When trigonal Rb2GeF6 (P-3m1) is calculated with HSE06, on the structure from r2SCAN, of the electrons alone, the HSE06 refractive index is 1.427 and the HSE06 birefringence is 0.015. Measurements on Rb2GeF6 (phase not stated) find a refractive index of 1.3961 (at 589 nm, middle principal value).
We ran DFT-r2SCAN on ScF3 (P-3c1) and found that its crystallographic density Dx is 4.34 g/cm³, its energy relative to competing phases is 168 meV per atom and its E_coh is 5.75 eV atom⁻¹. In the lab, ScF3 (Pm-3m) shows a density of 2.5 g/cm³ and a cohesive energy of 5.86 eV per atom (heats of formation).
We ran DFT-PBEsol on tetragonal SrIr2SiP (I4mm) and found that its logarithmic average phonon frequency ω_log is 20.0 meV and its λep⟨(ħω)²⟩ is 225 meV².
When ZnAlBO4 (I-4) is calculated with DFT-HSE06, the formation energy per atom is -2.48 eV atom⁻¹.
When orthorhombic YZn2 (Imma) is calculated with DFT-r2SCAN, the atomic volume is 19.7 Å3/atom.
We ran DFT-PBEsol on ThBeGe (I41md) and found that its atomic volume is 19.1 Å3/atom.
When rhombohedral TlAgO2 (R-3m) is calculated with r2SCAN+rVV10, the plasmonic FOM (−Re ε/Im ε) at 633 nm is 0.00, the R at 633 nm is 21 % and the ΔR between polarizations at 633 nm is 5 points.
We ran GW (G0W0 from r2SCAN) on 1T-ZrS2 (start: r²SCAN) and found that its calculated band gap is 2.15 eV. When it is measured, the band gap is 1.68 eV (n-type).